DFT results

MnSb$_2$Y$_6$ (P$\bar{6}$2m, hexagonal) by r2SCAN+rVV10 => states at the Fermi level per eV per atom of its element (Y 4d) 0.39, states at the Fermi level per eV per atom of its element (Mn 3d) 0.12, states at the Fermi level per eV per atom of its element (Sb 5s) 0.002, states at the Fermi level per eV per atom of its element (Sb 5p) 0.043
La$_4$NSbSe$_2$ (Cmcm, orthorhombic) by r2SCAN+rVV10 => states at the Fermi level per eV per atom of its element (La 5d) 0.87, states at the Fermi level per eV per atom of its element (La 4f) 0.11, states at the Fermi level per eV per atom of its element (Sb 5s) 0.013, states at the Fermi level per eV per atom of its element (Sb 5p) 0.051, states at the Fermi level per eV per atom of its element (N 2p) 0.14, states at the Fermi level per eV per atom of its element (Se 4p) 0.043
LaPt$_2$Zn (Pmmn, orthorhombic) by r2SCAN => states at the Fermi level per eV per atom of its element (La 5d) 0.46, states at the Fermi level per eV per atom of its element (La 4f) 0.059, states at the Fermi level per eV per atom of its element (Pt 5d) 0.15, states at the Fermi level per eV per atom of its element (Zn 3d) 0.009
CaHf2Zn9 (R-3m) by r2SCAN => states at the Fermi level per eV per atom of its element (Ca 3d) 0.54, states at the Fermi level per eV per atom of its element (Hf 5d) 1.29, states at the Fermi level per eV per atom of its element (Zn 3d) 0.012
Sc2RhPt (P4/mmm) by r2SCAN => states at the Fermi level per eV per atom of its element (Sc 3d) 0.36, states at the Fermi level per eV per atom of its element (Rh 4d) 0.40, states at the Fermi level per eV per atom of its element (Pt 5d) 0.25
Ga$_3$Pt$_2$ (P$\bar{3}$m1, trigonal) by r2SCAN => states at the Fermi level per eV per atom of its element (Pt 5d) 0.16, states at the Fermi level per eV per atom of its element (Ga 4s) 0.13, states at the Fermi level per eV per atom of its element (Ga 4p) 0.15
In$_4$Pd$_5$Ti (P4/mmm, tetragonal) by r2SCAN => states at the Fermi level per eV per atom of its element (Ti 3d) 1.13, states at the Fermi level per eV per atom of its element (Pd 4d) 0.20, states at the Fermi level per eV per atom of its element (In 5s) 0.072, states at the Fermi level per eV per atom of its element (In 5p) 0.32
BaGaMg$_3$ (P2$_1$/m, monoclinic) by r2SCAN => states at the Fermi level per eV per atom of its element (Ba 5d) 0.98, states at the Fermi level per eV per atom of its element (Ga 4s) 0.029, states at the Fermi level per eV per atom of its element (Ga 4p) 0.71
BaMg2Ga (Cmcm) by r2SCAN => states at the Fermi level per eV per atom of its element (Ba 5d) 0.97, states at the Fermi level per eV per atom of its element (Ga 4s) 0.022, states at the Fermi level per eV per atom of its element (Ga 4p) 0.80
Al$_2$BaLa$_3$ (Pmc2$_1$, orthorhombic) by r2SCAN => states at the Fermi level per eV per atom of its element (Ba 5d) 0.60, states at the Fermi level per eV per atom of its element (La 5d) 1.07, states at the Fermi level per eV per atom of its element (La 4f) 0.11, states at the Fermi level per eV per atom of its element (Al 3p) 0.42
CoMg$_4$ (Ibam, orthorhombic) by r2SCAN => states at the Fermi level per eV per atom of its element (Co 3d) 0.50
ZrPdAl2 (Cmcm) by r2SCAN => states at the Fermi level per eV per atom of its element (Zr 4d) 0.83, states at the Fermi level per eV per atom of its element (Pd 4d) 0.15, states at the Fermi level per eV per atom of its element (Al 3p) 0.16
AlPd$_6$Zn$_5$ (Immm, orthorhombic) by r2SCAN => states at the Fermi level per eV per atom of its element (Pd 4d) 0.14, states at the Fermi level per eV per atom of its element (Zn 3d) 0.006, states at the Fermi level per eV per atom of its element (Al 3p) 0.44
Cr$_2$C (dichromium carbide) (Pbcn, orthorhombic) by r2SCAN => states at the Fermi level per eV per atom of its element (Cr 3d) 0.64, states at the Fermi level per eV per atom of its element (C 2p) 0.11
CCoMgRu$_2$ (P4/mmm, tetragonal) by r2SCAN => states at the Fermi level per eV per atom of its element (Co 3d) 0.51, states at the Fermi level per eV per atom of its element (Ru 4d) 1.25, states at the Fermi level per eV per atom of its element (C 2p) 0.092
PSc$_2$Zr (Cmcm, orthorhombic) by r2SCAN => states at the Fermi level per eV per atom of its element (Sc 3d) 0.68, states at the Fermi level per eV per atom of its element (Zr 4d) 0.41, states at the Fermi level per eV per atom of its element (P 3p) 0.068
RhSn$_2$ (I4/mcm, tetragonal) by r2SCAN => states at the Fermi level per eV per atom of its element (Rh 4d) 0.50, states at the Fermi level per eV per atom of its element (Sn 5s) 0.065, states at the Fermi level per eV per atom of its element (Sn 5p) 0.24
V (vanadium) (Im$\bar{3}$m, cubic) by r2SCAN => states at the Fermi level per eV per atom of its element (V 3d) 1.45
Pd2AuAs (Cmcm) by r2SCAN => states at the Fermi level per eV per atom of its element (Pd 4d) 0.20, states at the Fermi level per eV per atom of its element (Au 5d) 0.062, states at the Fermi level per eV per atom of its element (As 4s) 0.056, states at the Fermi level per eV per atom of its element (As 4p) 0.34
CoMn$_3$N$_4$ (I$\bar{4}$2m, tetragonal) by r2SCAN => states at the Fermi level per eV per atom of its element (Co 3d) 0.75, states at the Fermi level per eV per atom of its element (Mn 3d) 0.43, states at the Fermi level per eV per atom of its element (N 2p) 0.29
Cr (Pm-3n) by r2SCAN => states at the Fermi level per eV per atom of its element (Cr 3d) 0.43
Co$_5$MgZn$_7$ (Imm2, orthorhombic) by r2SCAN => states at the Fermi level per eV per atom of its element (Co 3d) 0.36, states at the Fermi level per eV per atom of its element (Zn 3d) 0.006
CrSiTi (P$\bar{6}$2m, hexagonal) by r2SCAN => states at the Fermi level per eV per atom of its element (Ti 3d) 0.32, states at the Fermi level per eV per atom of its element (Cr 3d) 0.56, states at the Fermi level per eV per atom of its element (Si 3p) 0.051
Ce$_3$K$_3$S$_8$Ti (R$\bar{3}$m, rhombohedral) by r2SCAN+rVV10 => states at the Fermi level per eV per atom of its element (Ce 5d) 0.043, states at the Fermi level per eV per atom of its element (Ce 4f) 2.34, states at the Fermi level per eV per atom of its element (Ti 3d) 0.61, states at the Fermi level per eV per atom of its element (S 3p) 0.015
La4YTe5 (I4/mmm) by r2SCAN+rVV10 => states at the Fermi level per eV per atom of its element (La 5d) 0.94, states at the Fermi level per eV per atom of its element (La 4f) 0.22, states at the Fermi level per eV per atom of its element (Y 4d) 0.94, states at the Fermi level per eV per atom of its element (Te 5s) 0.006, states at the Fermi level per eV per atom of its element (Te 5p) 0.072
CuMn$_2$Pt$_3$ (Pmmm, orthorhombic) by r2SCAN => states at the Fermi level per eV per atom of its element (Mn 3d) 0.19, states at the Fermi level per eV per atom of its element (Pt 5d) 0.26, states at the Fermi level per eV per atom of its element (Cu 3d) 0.18
WO$_2$I$_2$ (tungsten diiodide dioxide) (P4/mmm, tetragonal) by r2SCAN+rVV10 => states at the Fermi level per eV per atom of its element (W 5d) 0.12, states at the Fermi level per eV per atom of its element (O 2p) 0.009, states at the Fermi level per eV per atom of its element (I 5p) 0.34
Ir$_2$Ti$_4$Zn$_3$ (C2/m, monoclinic) by r2SCAN => states at the Fermi level per eV per atom of its element (Ti 3d) 1.17, states at the Fermi level per eV per atom of its element (Ir 5d) 0.26, states at the Fermi level per eV per atom of its element (Zn 3d) 0.021
CaCu$_4$Sc (F$\bar{4}$3m, cubic) by r2SCAN => states at the Fermi level per eV per atom of its element (Ca 3d) 0.49, states at the Fermi level per eV per atom of its element (Sc 3d) 1.21, states at the Fermi level per eV per atom of its element (Cu 3d) 0.13
Al$_2$Cu$_4$ScTi (I4$_1$/amd, tetragonal) by r2SCAN => states at the Fermi level per eV per atom of its element (Sc 3d) 0.51, states at the Fermi level per eV per atom of its element (Ti 3d) 0.63, states at the Fermi level per eV per atom of its element (Cu 3d) 0.071, states at the Fermi level per eV per atom of its element (Al 3p) 0.20
Fe$_5$TaTi$_6$ (Immm, orthorhombic) by r2SCAN => states at the Fermi level per eV per atom of its element (Ti 3d) 0.57, states at the Fermi level per eV per atom of its element (Ta 5d) 1.10, states at the Fermi level per eV per atom of its element (Fe 3d) 0.71
Co$_2$La$_3$Ni$_4$ (C2/m, monoclinic) by r2SCAN => states at the Fermi level per eV per atom of its element (La 5d) 0.37, states at the Fermi level per eV per atom of its element (La 4f) 0.037, states at the Fermi level per eV per atom of its element (Co 3d) 0.56, states at the Fermi level per eV per atom of its element (Ni 3d) 0.34